First-principles data

[PBEsol] (100)-oriented InZn2LaMg surface (I-4m2, #119), 8.8 Å film (remark: doubtful): mean density of states in a window of roughly ±0.2 eV centred on EF = 0.678 states/eV per atom
[HSE06] (101)-oriented CoFe4Zr5 surface (P4/mmm, #123), 9.2 Å film: mean density of states in a window of roughly ±0.2 eV centred on EF = 0.438 states/eV per atom, spin polarization near EF = 21.81 %, highest spin magnetic moment among all atomic sites = 3.097 μB
[r²SCAN+rVV10] (001)-oriented Al12Ni surface (Im-3, #204), 7.5 Å film (remark: doubtful): mean density of states in a window of roughly ±0.2 eV centred on EF = 0.361 states/eV per atom
[LDA] Sc2Ag2Al (Cmmm): mean density of states in a window of roughly ±0.2 eV centred on EF = 0.889 states/eV per atom
[HSE06] ZnIrMg, slab cut parallel to the (110) plane, about 9 Å thick: mean density of states in a window of roughly ±0.2 eV centred on EF = 0.423 states/eV per atom
[HSEsol] TiCo2Si, (110) film, about 8 Å thick, with Fe for the outermost Co (remark: doubtful): mean density of states in a window of roughly ±0.2 eV centred on EF = 0.477 states/eV per atom
[r2SCAN] Zr3Fe2Ir (P4/mmm), (110) surface, 4.5 Å film: mean density of states in a window of roughly ±0.2 eV centred on EF = 0.933 states/eV per atom, spin polarization near EF = -33.85 %, highest spin magnetic moment among all atomic sites = 2.519 μB
[PBEsol] (001)-oriented CuZrHfSi4 surface (Cmcm, #63), 5.5 Å film: mean density of states in a window of roughly ±0.2 eV centred on EF = 0.564 states/eV per atom